Computed values

Q: What does DD-PBE0 on HSE06 geometries give for a pair made of copper at an interstitial site and tin substituting for hafnium in m-hafnium oxide (charge 0, spin 1/2, about C1 symmetry, nucleus: O with 2 Hf at 2.02 to 2.12 Å and 1 Sn at 2.17 Å, 2.17 Å from the atom with the most spin) (remark: this charge is never the stable one)?
A: The isotropic ¹⁷O hyperfine constant A_iso is -91.8 MHz, the A_dip(¹⁷O) (A∥ = A_iso + 2A_dip) is -13.1 MHz, the ¹⁷O nuclear quadrupole coupling e²Qq/h is -1.94 MHz and the net unpaired spin inside the atomic Voronoi polyhedron is 0.085 electrons.